Formula  Space group  System  Functional  Remark  Result
LiNbO3-type ZnTiO3  R3c  +2.25% shear strain between [0001] and [1-100]  DFT (r2SCAN)  -  energy relative to the unstrained cell 1.114 meV/atom; shear stress 1.591 GPa
HfBa2Se4  No. 139  -  DFT (r2SCAN)  doubtful  electron effective mass 0.24 m_e